DFT results

1. Cl6Rb3Y in No. 148, fixed Rb3LaCl6 cell: r²SCAN theoretical minimum vertical band gap 5.854 eV
2. Cu3Rh2 in No. 166, fixed Au2Cu3 cell: LAK magnetic moment per atom 0.5 Bohr magnetons per atom